Computed values

compound  functional  shortest interfacial Al–Rh bond, adsorbate Al to surface Rh [Å]  shortest Al(adsorbate)–Al(surface) bond length [Å]  shortest interfacial H–Rh bond, adsorbate H to surface Rh [Å]  length of the Al–F bond in the adsorbed state [Å]  length of the Al–H bond in the adsorbed state [Å]
Al/Rh-terminated RhAl(110) with adsorbed AlH2F  rev-vdW-DF2  2.41  2.93  1.65  1.65  2.02